formula; symmetry; method; result; experiment
Ge2SnSiO8; P1; DFT (PBEsol); "density 3.392 g/cm³; mean distance to the nearest neighbour 1.716 Å; lattice constant a 5.173 Å; lattice constant b 5.215 Å; lattice constant c 8.751 Å; mean distance from Si to its 4 nearest neighbours 1.632 Å"; -
orthorhombic As2 B1 In3 Sb2; Amm2, no. 38; r2SCAN meta-GGA; "density 5.669 g/cm³; mean distance to the nearest neighbour 2.471 Å; lattice constant a 4.256 Å; lattice constant b 8.476 Å; lattice constant c 12.16 Å; mean distance from In to its 4 nearest neighbours 2.717 Å"; -
spinel CdCr2S4; -; DFT (PBE); "density 4.172 g/cm³; mean distance to the nearest neighbour 2.437 Å; lattice constant a 10.31 Å; mean distance from Cd to its 4 nearest neighbours 2.522 Å"; density 4.26 g/cm³ (spinel, X-ray), a = 10.19 Å (spinel)
monoclinic Fe3 Ni1 Pt2; C2/m, no. 12; DFT (PBE); "density 12.87 g/cm³; mean distance to the nearest neighbour 2.622 Å; lattice constant a 4.610 Å; lattice constant b 7.990 Å; lattice constant c 4.580 Å; β of the conventional cell 109.5 °"; -